Calculated properties

Within DFT (r2SCAN), orthorhombic tungsten niobium carbide (W3NbC4) in Amm2, no. 38 is found to have a calculated E_g of 0.00 eV.

Within DFT (r2SCAN), monoclinic strontium calcium selenide (Sr3CaSe8) in P2, no. 3 is found to have a calculated E_g of 0.81 eV.

orthorhombic intermetallic Mo2Pd5Ir in Amm2, no. 38 (sheared by +3.38% between the [100] and [001] axes) was studied in hybrid DFT (HSE06), where its calculated E_g equals 0.00 eV.

Within hybrid DFT (HSE06), RhSn2 in I4/mcm (+2% biaxial strain in the (001) plane, other dimensions held) is found to have a calculated E_g of 0.00 eV. Measurements on unstrained RhSn2 (C16, I4/mcm) find a band gap of 0 eV (a metal, no gap).

Within HSE03+SOC, Y2InCu3 in P4mm (on the lattice of Y2AgCu3) is found to have a calculated E_g of 0.00 eV.

orthorhombic Sr2Ru2NiIrAs4 in C222, no. 21 was studied in HISS, where its calculated E_g equals 0.00 eV.

Ta4CN3 in Pmm2 was studied in mBEEF, where its calculated E_g equals 0.00 eV.

tetragonal CaRhSiN in P4/nmm, no. 129 was studied in hybrid DFT (HSE06), where its calculated E_g equals 0.00 eV.

tetragonal InAl2P2N in I-4m2, no. 119 was studied in hybrid DFT (HSE06), where its calculated E_g equals 1.12 eV.

tetragonal intermetallic WRh2Al in I4/mmm, no. 139 (in the unit cell of TaRh2Al) was studied in HISS, where its calculated E_g equals 0.00 eV.

orthorhombic indium aluminum arsenide (In2AlAs3) in C222_1, no. 20 was studied in DFT (LDA), where its calculated E_g equals 0.18 eV.

tetragonal Cs2PtF4Cl2 in I4/mmm, no. 139 (-2% [001] uniaxial strain) was studied in r2SCAN+SOC, where its calculated E_g equals 2.11 eV.